Cs3SO4F (I4/mcm, #140) by HSE06 -> volume 21.8 A^3/atom
LaAgSbF (P4/nmm, #129), -3% uniaxial strain along [001] by r²SCAN -> unit-cell parameter a 4.340 Å, lattice parameter c 8.997 Å, ρ 7.596 g/cc, mean NN distance 2.732 Å, min. Ag–1NN distance 2.845 Å, longest Ag–X distance (X = first-shell neighbor) 3.069 Å
VMn3Se6 (R-3, #148), +1.6% biaxial strain in the (0001) plane by PBEsol+DMFT -> largest long-lived d-shell local moment in the paramagnetic state 4.148 μB, highest instantaneous on-site magnetic moment of the d electrons 4.240 μB
Hf6NiAs2 (P-62m) by SevenNet-l3i5 (machine-learned potential) -> G_Hill 36.64 GPa, Young's modulus E in the Hill approximation 100.0 GPa, elastic tensor component C11 172.9 GPa, elastic tensor component C12 113.4 GPa, elastic tensor component C13 99.28 GPa, elastic tensor component C33 149.1 GPa
Hf2ZrSe5Te (P3m1, #156) by r2SCAN+rVV10 -> calculated Eg 0.00 eV
CaMgSb (I4/mmm, #139), -2% uniaxial strain along [001] by BEEF-vdW -> volume 27.0 A^3/atom
PdAu6Sn (I4/mmm) by PBEsol -> DOS within ~0.2 eV of EF 0.263 states/eV per atom, G_Hill 32.93 GPa, Young's modulus E in the Hill approximation 92.44 GPa, elastic tensor component C11 187.5 GPa, elastic tensor component C12 151.1 GPa, elastic tensor component C13 143.8 GPa
RbCuF6 (R-3m, #166) by LDA (remark: doubtful: it includes the strain energy of another functional's geometry) -> E_form -1.52 eV/atom